Task: estimate the r2SCAN result for the (10-1) surface of ScTi2O5 (C2/c).
Answer: γ_surf 1.17 J/m^2

Q: What does r2SCAN give for hexagonal LaMgCu2(11-20) surface (P63/mmc, No. 194)?
A: The γ_surf is 1.04 J/m^2.

Task: estimate the r2SCAN+rVV10 result for the (101) surface of CsBaI3 (Pnma).
Answer: γ_surf 0.19 J/m^2

Q: What does r2SCAN give for triclinic Hf15ZrC8N8(0 1 0) surface (P1, No. 1)?
A: The γ_surf is 2.41 J/m^2.